First-principles data

Q: What does r²SCAN+U give for CuO in Pbcm, #57?
A: The maximal altermagnetic spin-splitting energy is 0.11 eV, the mean altermagnetic band splitting is 0.016 eV and the energy of the lowest non-altermagnetic order relative to the lowest altermagnetic order is 5.6 meV per magnetic atom.